First-principles data

formula  symmetry  system  method  remark  result
β-Si3N4(0001) covered with NH2 (6.0 nm⁻²) and NH (6.0 nm⁻²)  -  band of the C-C stretch of CH3 bonded to C (mixed with the Si-N stretch of NH bonded to Hf and Si; N-C stretch of CH2 bonded to C and N; the lower in wavenumber of 2 such; one mode per cell) at the reacting site before the step N-Hf(NH2)(NEtMe)2* + NH3 → N-Hf(NH2)2(NEtMe)* + HNEtMe (earlier: Hf(NEtMe)4 binds at N-H and loses NEtMe as HNEtMe, then NH3 replaces the grafted group's NEtMe with NH2, releasing HNEtMe), lateral cell size 1.5 nm²  PBEsol  such values missed their lab check in r2SCAN+rVV10  wave number (harmonic) 868 cm⁻¹
tungstenite (WS2)  #194  N-on-S substitution, 2H polytype, at the measured lattice, charge 0, C3v symmetry, local vibrational mode: the highest of 3  PBEsol  -  wave number within the harmonic approximation 600 cm⁻¹
diamond-cubic Ge  -  Sn substitutional next to Li in an interstitial position, at the measured lattice, charge +1, C2v symmetry, local vibrational mode: the 2nd highest of 3  r2SCAN  -  wave number within the harmonic approximation 375 cm⁻¹; harmonic mode frequency ω (64-site supercell, Brillouin zone sampled at one point) 377 cm⁻¹; harmonic frequency with ⁶Li replacing ⁷Li at the defect's Li site 400 cm⁻¹
clean Ir(111)  -  band of the C-H stretch of CH3 bonded to N (the higher in wavenumber of 2 such; 4 modes per cell) at the reacting site after the step Hf(NMe2)4 → Hf(NMe2)3* + NMe2*, lateral cell size 1.0 nm²  r2SCAN+rVV10  such values missed their lab check in r2SCAN+rVV10; the product may have lower forms  intensity-weighted band centre (harmonic) 2990 cm⁻¹; band position with Morse anharmonic correction 2856 cm⁻¹; harmonic band position after H → D exchange 2201 cm⁻¹
GaAs(110) passivated with one OH group on every outermost Ga and one H atom on every outermost As  -  band of the symmetric C-H stretch of CH3 bonded to Si (3 modes per cell) at the reacting site after the step O-H* + SiMe3(NMe2) → O-SiMe3* + HNMe2, lateral cell size 1.4 nm²  rev-vdW-DF2  the product may have lower forms  intensity-weighted band centre (harmonic) 2918 cm⁻¹
OH-terminated monoclinic ZrO2(001) (7.5 bridging OH nm⁻²)  -  band of the O-H stretch of OH bonded to two Zr (4 modes per cell), lateral cell size 1.1 nm²  HSE06-D3(BJ)  such values missed their lab check in r2SCAN+rVV10  intensity-weighted band centre (harmonic) 3878 cm⁻¹
α-cristobalite SiO2(101) surface with 4.9 single silanol groups per nm²  -  band of the Mo-C stretch of CH2 bonded to C and Mo (one mode per cell) at the reacting site after the step O-MoCl4* + AlEt3 → O-MoEtCl3* + AlEt2Cl (earlier: MoCl5 binds at O-H and loses Cl as HCl), lateral cell size 1.6 nm²  r2SCAN+rVV10  such values missed their lab check in r2SCAN+rVV10; the product may have lower forms  wave number (harmonic) 532 cm⁻¹; harmonic band position after H → D exchange 482 cm⁻¹
clean Si0.25Ge0.75(001)-2×1  -  band of the Si-Si stretch of SiH2 bonded to C and Si (mixed with the motion of the slab's own bonds; one mode per cell) at the reacting site after the step SiH3CH3(g) → SiH2CH3* + H* (at the two atoms of one dimer (bare Si and bare Si)), lateral cell size 2.5 nm²  rev-vdW-DF2  the product may have lower forms  wave number (harmonic) 448 cm⁻¹
alpha-Al2O3  -  Si-on-Al substitution next to a Si-on-Al substitution, charge -2, C3 symmetry, local vibrational mode: the highest of 2, 2-fold degenerate  RPBE at r2SCAN's lattice  its lab check passed, but had no case like this  wave number within the harmonic approximation 962 cm⁻¹
bare Cu2O(111)  -  band of the Hf-Cl stretch of Cl bonded to Hf (mixed with the Cu-O stretch of O bonded to three Cu and Hf; one mode per cell) at the reacting site after the step HfCl4 → HfCl3* + Cl*, 1.2 nm² cell  r2SCAN+rVV10  such values missed their lab check in r2SCAN+rVV10; another termination may be more stable; the product may have lower forms; less sure, as it couples to atoms that were held  wave number (harmonic) 373 cm⁻¹
aminated m-HfO2(001) (bridging NH2: 3.8 nm⁻², bridging OH: 3.8 nm⁻²)  -  band of the bend of NH bonded to two Hf and Mo (the higher in wavenumber of 2 such; one mode per cell) at the reacting site after the step N-H* + MoO2Cl2 → N-MoO2Cl* + HCl, lateral cell size 1.1 nm²  PBEsol  such values missed their lab check in r2SCAN+rVV10; the product may have lower forms  wave number (harmonic) 830 cm⁻¹
ordered Hf0.5Zr0.5O2  #7  C-on-O substitution next to a W-on-Hf substitution, polar orthorhombic phase, Hf and Zr in alternate (001) planes, charge -2, at a 4-fold site of O, C1 symmetry, local vibrational mode: the only one, mainly a stretch of W-C  PBEsol at r2SCAN's lattice  its lab check passed, but had no case like this  wave number within the harmonic approximation 911 cm⁻¹
amorphous InGaZnO4 with 6.9 OH/nm²  -  band of the umbrella of CH3 bonded to C (2 modes per cell) at the reacting site before the step O-AlMe(OiPr)* + H2O → O-Al(OH)(OiPr)* + CH4 (earlier: AlMe2(OiPr) monomer binds at O-H and loses Me as CH4), lateral cell size 1.2 nm²  PBEsol  such values missed their lab check in r2SCAN+rVV10; one small patch, and a learned potential made the glass  intensity-weighted band centre (harmonic) 1334 cm⁻¹
Ru(0001) with 0.25 ML of O in hcp hollows, (2×2)  -  band of the C-H stretch of CH3 bonded to Al and Ru (the lower in wavenumber of 2 such; one mode per cell) at the reacting site after the step AlMe3 → AlMe2* + Me*, lateral cell size 1.0 nm²  PBEsol  such values missed their lab check in r2SCAN+rVV10; the product may have lower forms  wave number (harmonic) 2776 cm⁻¹
adsorbate-free GaN(10-10)  -  gain peak (mostly the symmetric C-H stretch of CH3 bonded to N) in the infrared difference spectrum (after less before, reacting groups only, field normal to the surface, 20 cm-1 line width) of the step SiMe3(NMe2) → SiMe3* + NMe2*, lateral cell size 1.0 nm²  r2SCAN+rVV10  the product may have lower forms  wave number (harmonic) 2924 cm⁻¹
zinc-blende InP  -  P-on-In antisite next to a P-on-In antisite, charge -2, C1 symmetry, local vibrational mode: the highest of 10 found about its light atoms, shared by the defect's P and P  HSE06 at r2SCAN's lattice  further local modes may be missing  harmonic mode frequency ω (64-site supercell, Brillouin zone sampled at one point) 510 cm⁻¹
clean Mo(110)  -  band of the antisymmetric C-H stretch of CH3 bonded to three Mo (the higher in wavenumber of 2 such; one mode per cell) at the reacting site before the step Me* + H* → CH4 (earlier: CH4 dissociates at a bond to H), lateral cell size 1.1 nm²  r2SCAN+rVV10  such values missed their lab check in r2SCAN+rVV10  wave number (harmonic) 2879 cm⁻¹; band position with Morse anharmonic correction 2729 cm⁻¹; harmonic band position after H → D exchange 2120 cm⁻¹
zincite (ZnO)  -  Al-on-Zn substitution next to a Mg-on-Zn substitution, charge +1, Cs symmetry, local vibrational mode: the 2nd highest of 9  HSE06 at r2SCAN's lattice  its lab check passed, but had no case like this  wave number within the harmonic approximation 698 cm⁻¹
bare Al(111)  -  band of the Mo-F stretch of F bonded to Al and Mo (mixed with the Al-F stretch of F bonded to Al and Mo; the highest in wavenumber of 3 such; one mode per cell) at the reacting site after the step MoF6 → MoF5* + F*, 1.1 nm² cell  PBEsol  such values missed their lab check in r2SCAN+rVV10; the product may have lower forms  wave number (harmonic) 378 cm⁻¹
pristine Si(001)(2×1)  -  band of the symmetric B-H stretch of BH2 bonded to Si and Sn (one mode per cell) at the reacting site after the step BH3(g) → BH2* + H* (at the two atoms of one dimer (bare Si and bare Sn)), lateral cell size 2.4 nm²  r2SCAN+rVV10  the product may have lower forms  wave number (harmonic) 2495 cm⁻¹; band position with Morse anharmonic correction 2392 cm⁻¹; harmonic band position after H → D exchange 1800 cm⁻¹
clean Rh(111)  -  band of the antisymmetric Hf-Cl stretch of Cl bonded to Hf and Rh (one mode per cell) at the reacting site after the step HfCl4 → HfCl3* + Cl*, lateral cell size 1.0 nm²  PBEsol  such values missed their lab check in r2SCAN+rVV10; the product may have lower forms  wave number (harmonic) 319 cm⁻¹